[r2SCAN with HSE06 band edges] PdSn4 contact to Ge(100) (remark: this method failed its lab check): electron barrier = 0.70 eV, hole barrier = -0.04 eV
[r2SCAN+rVV10 with HSE06 band edges] Fm-3m KBr(100) on Fm-3m Rb2S(111): valence offset (film less substrate) = -2.10 eV, conduction offset (film less substrate) = 0.46 eV